Computed values

1. trigonal Sr3ZrTiRuO9 [P3m1, no. 156]: MACE-MPA-0 (machine-learned potential) (remark: doubtful: the cell and its end members may not have kept one structure) energy of mixing from Sr3Ti2RuO9 and Sr3Zr2RuO9 in the P-3m1 structure -0.232 meV/atom